Calculated properties

compound, space group, theory, energy separation between the two highest valence bands [eV]
natrotantite (Na2Ta4O11), -, r²SCAN, 0.00
CsBaVSe4, P21/m, r²SCAN+rVV10, 0.09
YScS3, Pnma, r²SCAN, 0.10
TlBeGaBr4, P21/m, r²SCAN+rVV10, 0.19
La3NSe3, P21/c, r²SCAN+rVV10, 0.00
Y2WO6, P42/mnm, r²SCAN, 0.18
Ba3Al10TiO20, C2/m, r²SCAN, 0.00
C21H15BrN2S, P-1, r²SCAN+rVV10, 0.01